MoCl5 adsorbed on a full inhibitor layer of acetic acid (bound by AcOH + OH* → C2H3O2* + H2O; 5.7 per nm²), less one molecule per cell, on wurtzite CoO(0001) with 5.7 bridging OH per nm² (a model of cobalt's native oxide) (1.40 nm² cell) was studied in rev-vdW-DF2//r2SCAN+rVV10 (remark: not checked against measurements; it binds more strongly between the inhibitors; this method nearly closes the oxide's gap), where its non-dissociative adsorption energy (negative if bound) equals -1.23 eV.